Computed values

When an O atom (bonded to 4 In; 3.28 Å from the defect) at an O vacancy with one H 3.7 Å away (charge -1; as H on metal; the missing O was bonded to 1 In and 2 Zn; the metals nearest to the vacant site are Zn at 1.7 Å, In at 1.8 Å, Zn at 1.8 Å, Zn at 3.0 Å and In at 3.4 Å) in amorphous oxide of In and Zn in the atomic ratio 2:1 is calculated with DFT-r2SCAN (remark: such values missed their lab check; a learned potential made the glass; it may ionize in a larger cell; metals trap two of the electrons, and in HSE06 such forms are almost never as stable as charge +1), the C_Q(¹⁷O) is -2.32 MHz and the electric-field-gradient (EFG) asymmetry η is 0.54. When an added sulfur atom in amorphous Ta4N5 (in a single cell, at the maximum saddle of the easiest endless path, nearby N 1.60, Ta 2.45, Ta 2.47, Ta 2.66, Ta 2.92, Ta 3.12 Å, excluding zero-point vibrations) is calculated with RPBE on rescaled r2SCAN geometries (remark: not checked against measurements; for H in metallic glasses such barriers are mostly above the measured ones; a learned potential made the glass), the Ea per atom for permeation from triplet S2(g) is 2.88 eV. When an O atom (bonded to 2 Si at 1.70 to 1.71 Å and 1 Hf at 2.43 Å; 1.6 Å from the defect's centre; 0.5 Å into the amorphous SiO2 from the interface) at an O vacancy (charge +2; 0.6 Å into the amorphous SiO2 from the interface) in a stack of monoclinic HfO2(001) on amorphous SiO2 is calculated with PBEsol ΔSCF on HSE06 geometries (remark: atoms' shifts narrowly missed their lab check; one small model of the interface; atoms move off their sites), the defect-induced shift in the O 1s binding energy of the same atom is 2.56 eV, the contribution of initial-state effects to the oxygen 1s XPS shift compared with the same atom without the defect is 2.29 eV and the O 1s chemical shift due to final-state effects, relative to the same atom in the defect-free system is 0.27 eV. When the gas-phase dissociative electron attachment e⁻ + SbH2(NiPr2) → SbH2⁻ + NiPr2 is calculated with PBE0-D3(BJ)//ωB97X-D3(BJ) (remark: not checked against measurements), the thermodynamic threshold (T = 0 K) is 0.58 eV. When rock salt ZnO with La on 4.17% of the cation sites and compensating vacancies on 2.08% of the cation sites (stress-free, one quasi-random Zn45La2O48 cell) is calculated with DFT-PBEsol (remark: not checked against measurements), the a lattice parameter is 4.318 angstrom. We ran r2SCAN on r2SCAN+rVV10 geometries on HfS2, P-3m1 phase, with 2.08% of Hf replaced by Re (3.1 × 10^20 cm^-3) (layered bulk, neutral dopants in a periodic supercell, undoped r2SCAN+rVV10 lattice parameters, without SOC) (remark: not checked against measurements) and found that its calculated mean energy of the minority-spin in-gap impurity band above the valence band maximum is 1.30 eV, its calculated E_min − EV for the minority-spin impurity band in the band gap is 1.23 eV, its calculated E_top − E_VBM of the minority-spin in-gap impurity band is 1.44 eV, its occupancy of the minority-spin in-gap impurity band is 0.0 %, its degree of localisation on Re of the minority-spin impurity band in the gap is 43 % and its combined contribution of the sites adjacent to the Re dopant to the spin-minority defect band in the gap is 11 %. We ran PBEsol on rescaled r2SCAN geometries on O in an interstitial position in cubic Al2Pt in No. 225 (non-ground-state low-energy site, O with CN 3 (Al), host Pt off-site, d = 1.15 Å from nearest ideal Pt site) (remark: not checked against measurements; the lowest interstitial has a host atom off its site, which may take a high barrier to reach) and found that its ΔE vs. r2SCAN ground-state site (O coordinated by 3 Al, off-site host Pt), excl. ZPE is 0.00 eV. When the band of the Si-O stretch of O bonded to Ga and Si (mixed with the Ga-O stretch of O bonded to Ga and Si; one mode per cell) at the reacting site before the step O-SiH2(NHtBu)* + H2O → O-SiH2(OH)* + tBuNH2 (earlier: SiH2(NHtBu)2 binds at O-H and loses NHtBu as tBuNH2) on OH-terminated amorphous InGaZnO4 (6.9 OH nm⁻²) (lateral cell size 1.2 nm²) is calculated with r2SCAN+rVV10 (remark: such values missed their lab check in r2SCAN+rVV10; one small patch, and a learned potential made the glass), the harmonic wavenumber is 984 cm-1 and the harmonic frequency with H replaced by D is 981 cm-1. We ran DFT-r2SCAN on substitutional Cu on an W site at the coincidence interface between tetragonal WSi2(110) and Si-terminated cubic 3C-SiC(111) (1 solute per 0.71 nm², 4:9 surface unit cell match, twist angle 0.2°, SiC strain -1.7% and -2.5%) (remark: not checked against measurements; an idealized interface, with no sites tried inside the SiC) and found that its lowest segregation energy, referenced to a substitutional site in bulk WSi2 (negative values favour segregation) is -1.99 eV. When chlorine transfer from adsorbed Al(CH3CH(CH2)CH3)Cl to the Al-terminated NiAl(100) surface leaving adsorbed Al(CH3CH(CH2)CH3) is calculated with rev-vdW-DF2 (remark: this method puts whole depositions too far uphill), the reaction energy with each species adsorbed separately is -0.55 eV. When the elementary step *SiH3Cl → *SiH2Cl + *H on Si-terminated C54-TiSi2(111) in the presence of 1.7 preadsorbed C6H6 per nm² (simulation cell of 1.82 nm² in the surface plane) is calculated with rev-vdW-DF2 (remark: this method missed its lab check on clean surfaces' barriers), the reverse Ea relative to isolated adsorbed products is 0.53 eV and the apparent activation energy relative to the gas-phase reactant is -0.51 eV. When the second transition state in the aqueous cleavage of the In-O bond of In(OH)2(H2O)-OIn(OH)2(H2O) (a cluster model of In2O3) by oxalic acid (3 further explicit waters, etchant at 1 mol/L, a path on which the metal first binds the new group; at this point: In-O forms) is calculated with ωB97M-V/SMD//B3LYP-D4, the Wiberg index of the scissile In–O bond to the leaving group is 0.40 and the Wiberg bond index (WBI) for the incipient In–O bond is 0.08. When CoCp2 adsorbed on a free monolayer of WS2 (undissociated, 0.72 molecules/nm²) is calculated with r2SCAN+rVV10 (remark: the gap nearly closes, so it's sensitive to the cell and method), the shortest nonbonded distance from C of the adsorbed species to S of the substrate surface is 3.32 angstrom, the largest Δd(Co-C) on adsorption is -0.033 angstrom and the largest change in C-C bond length on adsorption is -0.011 angstrom. We ran rev-vdW-DF2 on the reaction CF2CCHC(CF2)OH* → CF2CCHC(CF2)O* + H* on Al/Cu-terminated θ-CuAl2(101) (remark: this method missed its lab check) and found that its Ea from the adsorbed reactant is 0.54 eV and its apparent activation energy relative to the gas-phase reactant is -1.76 eV. When the reaction SiH3* → SiH2* + H* (decomposition of an adsorbed fragment; the group's H moves to a surface Ga atom that is two bonds from its site, and its Si atom bonds to a surface Sb atom that is bonded to its site) at two bonded surface atoms (Ga-SiH3 and Sb-H) on otherwise uncovered (110) surface of GaSb (1.58 nm² slab cell) is calculated with RPBE//r2SCAN+rVV10 (remark: not checked against measurements), the energy of reaction is 0.84 eV and the ΔE to the best-site product found is 0.77 eV. We ran RPBE on Sn substituting for Rh at the Σ5 (310)[001] symmetric tilt grain boundary in CsCl-type RhAl (one solute atom per 0.84 nm²) (remark: not checked against measurements) and found that its lowest segregation energy, referenced to a substitutional site in bulk RhAl (negative values favour segregation) is -2.65 eV. When a single cobalt adatom at a close-packed step of Ir(100) is calculated with transition-state theory on r2SCAN+rVV10 (remark: this method missed its lab check on barriers; the prefactor is assumed, and may be tenfold off), the Γex per path for step descent at 25 °C is 2.2e-16 s⁻¹, the Γex per path for step descent at 100 °C is 1.1e-10 s⁻¹, the Γex per path for step descent at 250 °C is 0.00035 s⁻¹ and the Γex per path for step descent at 400 °C is 1.4 s⁻¹. When the rupture of the Al–O linkage in [Al(OH)3-OSi(OH)3]⁻, a cluster model of aluminum silicate, on reaction with HF2⁻ under aqueous conditions (pathway with the entering group first bound to the metal, at 1 M etchant with 3 more explicit waters) is calculated with PBE0-D3(BJ)/SMD//B3LYP-D4 (remark: this method missed its lab check; continuum solvation is poor at so high a charge; includes the metal's uptake of water; the metal may hold too few waters; forms with a further bridge, which can be much lower, were left out), the Gibbs free energy of the product complex relative to the separated reactants at 25 °C is -11.0 kJ/mol. When platinum interstitial in amorphous MoN (initially placed in the largest voids and relaxed, averaged over sites) is calculated with DFT-r2SCAN (remark: a learned potential made the glass), the Bader charge of Pt at the saddle point of the lowest-barrier hop is -0.36 e, the VB(Pt) at the TS of the lowest-Ea hop is 19.5 Å3, the magnetic moment of Pt at the saddle point of the jump with the lowest migration barrier is 0 Bohr magnetons and the first-neighbor distance of Pt at the saddle of the hop with the lowest activation energy is 2.16 angstrom. When oxygen vacancy in amorphous indium–zinc oxide (In:Zn atomic ratio 5:1) (174-atom supercell, sample 2, EF at the CBM, referenced to ½O2) is calculated with HISS (remark: a learned potential made the glass; not checked against measurements), the E_f at the most stable site (q = +2) is 2.01 eV. When substitutional As on the Si site at the Si-terminated NiSi2(111)/Ta-terminated WC-type TaN(0001) coincidence interface (1 solute per 0.88 nm², 7:12 surface unit cell match, twist angle 10.9°, TaN strain -1% and -1%) is calculated with DFT-r2SCAN (remark: not checked against measurements; an idealized interface, with no sites tried inside the TaN), the lowest segregation energy, referenced to a substitutional site in bulk NiSi2 (negative values favour segregation) is -0.45 eV. When the band of the Si-O stretch of OH bonded to Si (mixed with the motion of the slab's own bonds; the lower in wavenumber of 2 such; 4 modes per cell) at the reacting site before the step O-H* + Hf(NEtMe)4 → O-Hf(NEtMe)3* + HNEtMe on OH-terminated amorphous SiO2 (4.1 OH nm⁻²) (lateral cell size 1.5 nm²) is calculated with rev-vdW-DF2 (remark: one small patch, and a learned potential made the glass), the avg. bond length (stretching bonds) is 1.635 angstrom. We ran transition-state theory with Eckart tunneling on r2SCAN-D4//ωB97X-D3(BJ) on the gas-phase protolysis WCl3F2 + HF → WCl2F3 + HCl (remark: the same calculation in ωB97M-V missed its lab check on rates; overstated, as the saddle lies below the reactants; strong spin-orbit coupling is left out) and found that its log10(k∞/cm³ molecule⁻¹ s⁻¹) at 100 °C is -9.4, its log10(k∞/cm³ molecule⁻¹ s⁻¹) at 200 °C is -9.9, its log10(k∞/cm³ molecule⁻¹ s⁻¹) at 300 °C is -10.4 and its log10(k∞/cm³ molecule⁻¹ s⁻¹) at 400 °C is -10.7. We ran r2SCAN+rVV10 on a loss peak (mostly the O-H stretch of hydrogen-bonded OH bonded to two Hf; the highest in wavenumber of 3 such) in the infrared difference spectrum (after less before, reacting groups only, field normal to the surface, 20 cm-1 line width) of the step O-H* + (O)2HfCl2* → (O)3HfCl* + HCl (earlier: HfCl4 binds at O-H and loses Cl as HCl, then the grafted group loses Cl as HCl to another O-H; one surface proton had also moved) on HfO2(001) (monoclinic, hydroxylated, 7.6 bridging OH/nm²) (lateral cell size 1.1 nm²) (remark: not checked against measurements; the product may have lower forms) and found that its loss of infrared intensity per cell, expressed as that of a single line of equal height is 2.7 km/mol. When the etch step *W + *OH + HCl(g) → *W-Cl + H2O(g) (HCl turning OH into H2O; once the site has reacted with 1 HCl) on uncovered monoclinic WO3 (001) (lateral cell area of 1.08 nm²) is calculated with r2SCAN+rVV10 (remark: not checked against measurements), the adsorption energy of the reactant in the initial state, negative when bound is -0.69 eV, the ΔE_rxn (separated reactants → separated products) is 1.53 eV and the energy of the adsorbed products relative to the separated reactants, before desorption is -0.77 eV. When gaseous FeCl2 (name: iron dichloride) is calculated with binary-encounter-Bethe (BEB) theory on G0W0 levels//ωB97X-D3(BJ) (remark: not checked against measurements), the electron-impact total ionization cross section (TICS) at 100 eV is 9.89 Å², the electron-impact total ionization cross section (TICS) at 200 eV is 8.06 Å², the electron-impact total ionization cross section (TICS) at 500 eV is 4.92 Å² and the electron-impact total ionization cross section (TICS) at 1000 eV is 3.05 Å². When the second intermediate in the aqueous cleavage of the Si-As bond of SiH2(OH)-AsH2 (a cluster model of arsenic-doped silicon) by F⁻ with NH4⁺ (3 further explicit waters, etchant at 1 mol/L, its parts already together, associative path; at this point: with the bond broken and a new group on the center) is calculated with B3LYP-D4/C-PCM, the Si–As distance to the leaving group is 4.224 angstrom, the new Si–F bond length is 1.638 angstrom and the angle between the newly bound group and the leaving group at the reaction center is 94 degrees. When the vacancy-C pair (Vac(O)–C(O)) in monoclinic Ga2O3 (4-fold Ga-coordinated O site (mean distance 2.01 Å) and 3-fold Ga-coordinated O site (mean distance 1.87 Å), total magnetic moment 1 μB for q = +3 and 0 μB for q = +2) is calculated with DFT-HSE06 (remark: one charge is never the lowest (negative U); the pair isn't bound at some charges; the host also self-traps holes; such barriers missed their lab check, and real ones can be far lower), the classical hole-capture energy barrier from the crossing of the configuration-coordinate curves, initial charge +2 is 0.00 eV and the non-radiative hole-capture barrier by Marcus theory, starting from charge state +2 is 0.00 eV. When a Zn atom (neighbours O at 1.90, 1.96 and 1.98 Å; nearest metal Zn at 2.69 Å; 1.9 Å from the defect) at an O vacancy holding one H (charge 0; as H on metal; the missing O was bonded to 1 Ga and 3 Zn; nearest metals Zn at 1.5 Å, Zn at 1.9 Å, Zn at 2.3 Å, Ga at 2.5 Å and In at 3.6 Å) in amorphous In-Ga-Zn oxide (In:Ga:Zn = 1:3:6) is calculated with HSE06 on r2SCAN geometries (remark: not checked against measurements; a learned potential made the glass; it may ionize in a larger cell; the isotropic part lacks core polarization; this form is never the stable one in HSE06), the ⁶⁷Zn isotropic hyperfine parameter A_iso is 250 MHz, the ⁶⁷Zn hyperfine principal value (smallest in magnitude) is 236 MHz, the ⁶⁷Zn hyperfine tensor eigenvalue of second-largest magnitude is 241 MHz and the ⁶⁷Zn hyperfine tensor eigenvalue of greatest magnitude is 274 MHz. We ran DFT-HSE06 on a Cu-on-Mg substitution in rock-salt MgO (charge +1, spin 1, about Oh symmetry, nucleus: Mg with 6 O at 2.07 to 2.21 Å, 4.24 Å from the atom with the most spin, mean of 6 alike) and found that its ²⁵Mg NQCC is 4.46 MHz, its EFG asymmetry (Vxx − Vyy)/Vzz is 0.00, its spin density integrated over the atom's Voronoi cell is 0.006 electrons, its l = 1 component of the spin population in the atom's PAW sphere is 0.001 electrons and its integrated d spin density inside the atomic PAW sphere is 0.001 electrons. When Al on Ga's site next to Ca on Ga's site in wurtzite GaN in P63mc (charge 0, spin 1/2, about C1 symmetry, nucleus: Ga with 4 N at 1.92 to 1.98 Å, 1.98 Å from the atom with the most spin) is calculated with DFT-HSE06, the CQ(⁶⁹Ga) is 25.6 MHz, the EFG asymmetry (Vxx − Vyy)/Vzz is 0.27, the spin density integrated over the atom's Voronoi cell is -0.006 electrons, the integrated s spin density inside the atomic PAW sphere is -0.005 electrons, the l = 1 component of the spin population in the atom's PAW sphere is -0.011 electrons and the integrated d spin density inside the atomic PAW sphere is 0.009 electrons. When Al diffusion along the coincidence interface of Ru(0001) with Si-terminated 3C-SiC(111) (near-coincidence 4:3 cell, rotated through 30°, SiC layer under 1.4% and 1.4% in-plane strain) is calculated with DFT-r2SCAN (remark: this method missed its lab check; an idealized interface), the energy of substitutional Al above the most favourable Al configuration there is 0.00 eV and the E(Al_Ru + V_Ru pair) − E(most stable Al state there) is 1.89 eV.